First-principles data

According to PBEsol, Cu2PdZn4 [I4/mmm, tetragonal] has a density of states N(E) averaged over approximately E_F ± 0.2 eV of 0.253 states/eV per atom.
At the vdW-DF3-opt1 level, Sn4TiS4Se6 [P3m1] (+1.5% biaxial strain in the (0001) plane) shows a calculated VBM–CBM gap of 0.17 eV.
According to PET-MAD-S 1.6 (machine-learned potential), NbPt [Amm2, orthorhombic] (+1% [001] uniaxial strain) has a frequency of the lowest Γ-point optical mode (negative values denote imaginary frequencies) of 80.16 cm-1.
According to optB88-vdW, Sc3Ni2Zn [P4/mmm, tetragonal] (lattice fixed to that of Sc3Pd2Zn) has a density of states N(E) averaged over approximately E_F ± 0.2 eV of 0.766 states/eV per atom.
At the SevenNet-0 (machine-learned potential) level, CdAl4P4Te [R3m] (+2% uniaxial strain along [11-20]) shows a frequency of the lowest Γ-point optical mode (negative values denote imaginary frequencies) of 30.73 cm-1.
At the r2SCAN+rVV10 level, NiPt2Se6 [R-3, rhombohedral] shows a cell volume per atom of 19.9 Å³ per atom.
According to PBEsol, TaNi3Al2 [P4/mmm] has a density of states N(E) averaged over approximately E_F ± 0.2 eV of 0.668 states/eV per atom, a direction-averaged Drude plasma frequency of 6.346 eV, an unscreened plasma energy in the basal plane of 6.947 eV, a c-axis Drude plasma frequency of 4.928 eV, a directionally averaged resistivity–mean free path product of 6.855 10⁻¹⁶ Ω m² and a (ρλ)_ab of 5.674 10⁻¹⁶ Ω m².
At the HISS+SOC level, ordered Ba0.5Ca0.5 [P6_3/mmc, hexagonal] shows a density of states N(E) averaged over approximately E_F ± 0.2 eV of 1.050 states/eV per atom and an average band velocity magnitude at E_F of 2.744 10⁵ m/s.